When Al_Cd-doped wurtzite CdSe (P63mc, 6.25% of Cd sites, 1.1×10²¹ cm⁻³) (ordered neutral dopants, r2SCAN+rVV10 lattice parameters of the pristine host, spin-orbit coupling neglected) is calculated with LAK on r2SCAN geometries (remark: not checked against measurements), the band velocity relative to the undoped band's (corrected for the array's band folding, at the Fermi surface) is 1, the spectral weight kept by the unfolded band (at the Fermi surface) is 92 %, the share of the band on Al (at the Fermi surface) is 4.3 % and the share of the band on the replaced atom before doping (at the Fermi surface) is 2.9 %.
When hexagonal 2H-MoTe₂ (P63/mmc) with Te sites 2.08% occupied by Ge (5.4×10²⁰ dopants/cm³) (bulk layered structure, periodically repeated neutral impurities, r2SCAN+rVV10 lattice of the pure host, spin-orbit coupling not included) is calculated with r2SCAN on r2SCAN+rVV10 geometries (remark: not checked against measurements), the band velocity relative to the undoped band's (corrected for the array's band folding, valence band, at the level that one hole per dopant would reach) is 0.73, the spectral weight kept by the unfolded band (valence band, at the level that one hole per dopant would reach) is 75 %, the share of the band on Ge (valence band, at the level that one hole per dopant would reach) is 0.7 % and the share of the band on the replaced atom before doping (valence band, at the level that one hole per dopant would reach) is 0.6 %.
We ran LAK on r2SCAN geometries on heavily Si-doped InN (P6₃mc) at a doping level of 4.5×10²⁰ cm⁻³ (1.39% of In replaced) (neutral dopants arranged periodically, fixed undoped r2SCAN cell, without spin-orbit interaction) (remark: not checked against measurements) and found that its band velocity relative to the undoped band's (corrected for the array's band folding, at the Fermi surface) is 0.99, its spectral weight kept by the unfolded band (at the Fermi surface) is 98 %, its share of the band on Si (at the Fermi surface) is 0.3 % and its share of the band on the replaced atom before doping (at the Fermi surface) is 0.6 %.
When heavily C-doped InN (P6₃mc) at a doping level of 4.5×10²⁰ cm⁻³ (1.39% of In replaced) (periodic neutral doping, host r2SCAN lattice, single mirror plane at the site, without spin-orbit coupling) is calculated with LAK on r2SCAN geometries (remark: not checked against measurements), the band velocity relative to the undoped band's (corrected for the array's band folding, at the Fermi surface) is 0.97, the spectral weight kept by the unfolded band (at the Fermi surface) is 91 %, the share of the band on C (at the Fermi surface) is 0.5 % and the share of the band on the replaced atom before doping (at the Fermi surface) is 0.6 %.